Calculated properties

When an O atom (bonded to 1 In and 2 Ga at 1.86 to 2.09 Å) in amorphous InGaZnO4 of low density (4.75 g/cm³) (defect-free, quenched sample 8) is calculated with r²SCAN (remark: such values missed their lab check; a learned potential made the glass), the NQCC C_Q for ¹⁷O is 5.19 MHz and the asymmetry η_Q of the quadrupole coupling tensor is 0.35.